According to r2SCAN+rVV10, monoclinic RbAsS6 (space group P2_1/m) has a compression modulus of 14 GPa.
According to r2SCAN+rVV10, Al<sub>4</sub>Tl<sub>8</sub>Si<sub>2</sub>Te<sub>3</sub>Se<sub>11</sub> (space group P1) has a compression modulus of 27 GPa.
At the r2SCAN+rVV10 level, GaZnAgTe<sub>3</sub> (space group C222<sub>1</sub>) shows a compression modulus of 50 GPa.
At the DFT (r2SCAN) level, Ni<sub>10</sub>KGe<sub>5</sub> (space group P4/m) shows a compression modulus of 64 GPa.